Computed values

At the vdW-DF-cx level, trigonal W2CrTe4Se2 in No. 156 (spin-unpolarized) (remark: doubtful: it includes the strain energy of another functional's geometry) shows an energy difference ΔE relative to the ferromagnetically initialised solution of 86.45 meV per Cr atom. According to AM05, tetragonal Cs2CrClBr5 in No. 107 ((101)-layered antiferromagnetic order) (remark: doubtful: it includes the strain energy of another functional's geometry) has an energy difference ΔE relative to the ferromagnetically initialised solution of 11.59 meV per Cr atom. At the SCAN level, RaCrS2 in P4/nmm (spins alternating (100) planes) (remark: doubtful: it includes the strain energy of another functional's geometry) shows an energy difference ΔE relative to the ferromagnetically initialised solution of 3.37 meV per Cr atom. According to GGA-PBEsol, CrPtF6 in P-1 (spins alternating (001) planes) (remark: doubtful) has an energy difference ΔE relative to the ferromagnetically initialised solution of 83.80 meV per Cr atom.